At the GGA-PBEsol level, MoW2Pt12 (space group I4/m) shows a formation energy per atom of -0.29 eV/atom.
According to LDA, orthorhombic perovskite magnesium titanium trioxide (remark: doubtful: it includes the strain energy of another functional's geometry) has a formation energy per atom of -3.31 eV/atom. Measurements on MgTiO3 (R-3) find a formation enthalpy of -1573.6 kJ/mol.
At the MACE-MPA-0 (machine-learned potential) level, YLuGe2O7 (space group C2) shows a formation energy per atom of -2.80 eV/atom.
At the SevenNet-0 (machine-learned potential) level, YCo2P2 (space group P4/nmm) shows a formation energy per atom of -1.04 eV/atom.
According to PET-MAD-S 1.6 (machine-learned potential), Al4Si (space group I4/m) has a formation energy per atom of 0.13 eV/atom.
According to rSCAN, Po4S5O3 (space group P-43m) (remark: doubtful: it includes the strain energy of another functional's geometry) has a formation energy per atom of 0.03 eV/atom.
At the PET-MAD-S 1.6 (machine-learned potential) level, Cu2HgSiSe2Te2 (space group Fmm2) shows a formation energy per atom of -0.24 eV/atom.
At the SCAN+rVV10 level, BaAs2P (space group C2/m) (remark: doubtful: it includes the strain energy of another functional's geometry) shows a formation energy per atom of -0.77 eV/atom.
At the OFR2 level, BaAu4As2 (space group C2/m) (remark: doubtful: it includes the strain energy of another functional's geometry) shows a formation energy per atom of -0.34 eV/atom.
At the r2SCAN-L level, Cs2Mg2Zn6AsP5 (space group Fmm2) (remark: doubtful: it includes the strain energy of another functional's geometry) shows a formation energy per atom of -0.49 eV/atom.
According to GGA-PBEsol, MnAlSi (space group P4/nmm) has a formation energy per atom of -0.35 eV/atom.
According to PET-OMAD-S (machine-learned potential), Mo2VS3Se3 (space group Cm) (remark: doubtful: it includes the strain energy of another functional's geometry) has a formation energy per atom of -0.86 eV/atom.
At the r²SCAN level, Y4Ru3Ni (space group I4/mmm) shows a formation energy per atom of -0.35 eV/atom.
At the LAK level, Ba2Mg6Si3 (space group P-62m) shows a formation energy per atom of -0.21 eV/atom.
At the r2SCAN+rVV10 level, a sheet of Pd2SeS3 (space group Pc) (1 layer) shows a formation energy per atom of -0.31 eV/atom.
According to GGA-PBEsol, Li8SO3 (space group Pm-3m) has a formation energy per atom of -1.65 eV/atom.